{"formula": "CaTiO3", "sg": "R-3c", "xc": "r2SCAN meta-GGA", "remark": "has imaginary modes; without LO-TO splitting", "top zone-centre optical mode [cm-1]": 835}
{"formula": "Ca3GaN3", "sg": "P63/m", "xc": "r2SCAN+SOC", "remark": "The undoped crystal's own electrons and holes change the coefficient by 10 μV/K or more up to 10¹⁸ per cm³ at 900 K, and the second set's often at heavier doping and lower temperature too. Those values hang on the gap, and on giving electrons and holes the same relaxation time. r2SCAN usually makes a gap too narrow. HSE06 gives these bands a gap of 1.86 eV", "intrinsic S at 900 K [uV/K]": -554}
{"formula": "Rb6OBr4", "sg": "R-3c, No. 167", "case": "positive charge carriers (holes)", "xc": "HSE06+SOC", "remark": "The holes are so heavy that they may hop rather than move in bands, which the calculation assumes", "S (300 K, doping 1e+18 cm⁻³) [uV/K]": 787, "S (300 K, doping 1e+19 cm⁻³) [uV/K]": 589, "S (300 K, doping 1e+20 cm⁻³) [uV/K]": 390, "S (300 K, doping 1e+21 cm⁻³) [uV/K]": 192}
{"formula": "ordered Sn0.25Ge0.75Se", "sg": "Pm, No. 6", "xc": "r2SCAN and r2SCAN+rVV10", "RI for light linearly polarised in the direction θ = 53° (from z), φ = 180° (from x)": 3.573, "RI for light linearly polarised in the direction θ = 37° (from z), φ = 0° (from x)": 3.670, "index of refraction for b-polarized light": 3.788}
{"formula": "CuIn4SnS8", "sg": "R3m, No. 160", "case": "temperature: 300 K", "xc": "r2SCAN meta-GGA", "remark": "metallic, and in good metals electrons carry most of the heat; the lattice part leaves out scattering by electrons, so may be too high", "κ_L ∥ a (within one 100 nm grain) [W m-1 K-1]": 1.4, "lattice thermal conductivity κ_L of an individual 100 nm crystallite along the b axis [W m-1 K-1]": 1.4, "lattice contribution to the thermal conductivity along c within one grain of size 100 nm [W m-1 K-1]": 1.3}
{"formula": "trirutile Ta2VO6", "case": "oxygen 1s core state", "xc": "r2SCAN+U", "core-electron binding energy (CEBE) measured from the VB top [eV]": 530.67}
{"formula": "MnTiTeO6", "sg": "P-31c, No. 163", "xc": "r2SCAN+U", "Mn RMS displacement per axis at 0 K [Å]": 0.046, "Ti RMS displacement per axis at 0 K [Å]": 0.041, "Te RMS displacement per axis at 0 K [Å]": 0.030, "O RMS displacement per axis at 0 K [Å]": 0.054}
{"formula": "Ag3SbS4", "sg": "Pmn21, No. 31", "case": "CB electrons", "xc": "HSE06+SOC", "S (900 K, doping 1e+18 cm⁻³) [uV/K]": -429, "S (900 K, doping 1e+19 cm⁻³) [uV/K]": -239, "S (900 K, doping 1e+20 cm⁻³) [uV/K]": -93}